Computed values

Task: estimate the r2SCAN meta-GGA result for Ag₃Pd₂Mg₃ (101̄0) in P6̄2m, no. 189 (film thickness 6.3 Å).
Answer: WF 4.02 eV

Q: What does HSE06 hybrid DFT give for SnMgRbCs in Amm2, no. 38?
A: The computed maximum bandgap in the neighbourhood of the Fermi energy is 0.521 eV and the computed electronic gap between occupied and empty levels is 0.521 eV.

Q: What does PET-OMAD-S+D3(BJ) (machine-learned potential) give for Lu substituting for Ti in cubic SrTiO3 in Pm-3m (1 in 8)?
A: The ΔE_sub is 4.13 eV.

Task: estimate the HISS result for the Va(Zn)× defect (next to 4 Al, 4 Ta and 4 Zn) in Al₃Zn₃Ta₂ in Pmmm, no. 47 (32 atoms/cell).
Answer: N(E) within ~0.4 eV of EF 0.212 states/eV per atom